- zircon-type VHoO4, (110) face, top layer 2 O, then HoV: r2SCAN (remark: 4f levels left out) filled surface-state level above Ev 0.36 eV, direction-averaged surface stress (tensile positive) 1.7 N/m
- beta-La2WO6 in P212121, (001) surface, ending in O over O and 2 O: r2SCAN filled surface-state level above Ev 0.18 eV, direction-averaged surface stress (tensile positive) 0.4 N/m
- monoclinic Mo2ZrO8 in C2/c, no. 15, (110) face, top layer O, then a half-occupied layer of Mo, O, O, 2 O and MoO: r2SCAN filled surface-state level above Ev 0.64 eV, direction-averaged surface stress (tensile positive) -0.6 N/m
- marcasite-type RuP2, (010) face, top layer P, then Ru: r2SCAN filled surface-state level above Ev 0.38 eV, direction-averaged surface stress (tensile positive) 1.2 N/m